Computed values

RbTaS3 (space group P21/m)
functional: r2SCAN+rVV10
electron effective mass along [010]: 0.19 m0
effective mass of electrons at an angle of 5° to the normal of the ab plane: 3.3 m0
electron effective mass at 5° from the a axis: 8.0 m0

RbC4N5 (space group P21/c)
functional: r²SCAN
electron effective mass along [010]: 5.0 m0
electron effective mass along the c axis: 7.0 m0

PaK2Sb2Se6 (space group C2/m)
functional: r2SCAN+rVV10
electron effective mass along [100]: 0.74 m0
electron effective mass along [010]: 0.84 m0
out-of-plane (⊥ ab) electron effective mass m*: 12 m0

C11H10N2O2 (space group P2_1)
functional: r2SCAN+rVV10
electron effective mass along [010]: 2.8 m0
electron effective mass at 11° from the c axis: 9.1 m0

EuBa2B6O12 (space group R-3)
functional: r²SCAN
in-plane (ab) electron effective mass: 0.67 m0
electron effective mass along the c axis: 0.44 m0

NpIn2CdCl8 (space group P2/m)
functional: r2SCAN+rVV10
effective mass of electrons at an angle of 3° to the normal of the ab plane: 15 m0

Ti2Zr3Pb5O15 (space group R3m)
functional: r²SCAN
in-plane (ab) electron effective mass: 3.6 m0
electron effective mass along the c axis: 26 m0

NaTlPaCl6 (space group P-31c)
functional: r2SCAN+rVV10
in-plane (ab) electron effective mass: 32 m0

EuMn(CO3)2 (space group R-3)
functional: r2SCAN+U
in-plane (ab) electron effective mass: 1.4 m0
electron effective mass along the c axis: 2.5 m0

C14H10N2O2 (space group P-1)
functional: r2SCAN+rVV10
effective mass of electrons at an angle of 5° to [011]: 2.3 m0
me* at 5° from the (100) plane normal: 17 m0
effective mass of electrons at an angle of 2° to [01−1]: 47 m0

VO(PO4) (space group P4/n)
functional: r2SCAN+rVV10
in-plane (ab) electron effective mass: 4.6 m0
electron effective mass along the c axis: 20 m0

K5AlW6O22 (space group C2)
functional: r²SCAN
electron effective mass along [100]: 2.5 m0
electron effective mass along [010]: 2.5 m0

C7H16N8O4S2 (space group C2)
functional: r2SCAN+rVV10
electron effective mass along [010]: 4.5 m0

C20H13Cl2N3 (space group P-1)
functional: r2SCAN+rVV10
effective mass of electrons at an angle of 17° to [1−11]: 3.2 m0
effective mass of electrons at an angle of 30° to [110]: 6.5 m0
effective mass of electrons at an angle of 9° to [1−1−1]: 20 m0

GaLiNaBr3 (space group P2_1/m)
functional: r2SCAN+rVV10
electron effective mass along [010]: 0.42 m0
effective mass of electrons at an angle of 2° to [101]: 0.59 m0
effective mass of electrons at an angle of 3° to [10−1]: 3.1 m0

Sn2As2Se5 (space group P-3m1)
functional: r2SCAN+rVV10
in-plane (ab) electron effective mass: 0.20 m0
electron effective mass along the c axis: 0.95 m0